Q: What does ωB97X-D3(BJ) give for gaseous H2O2⁻ (doublet, rearranged, anion of: hydrogen peroxide)?
A: The O-H distance (min.) is 0.960 Å and the interatomic distance d(O-O) is 2.517 Å.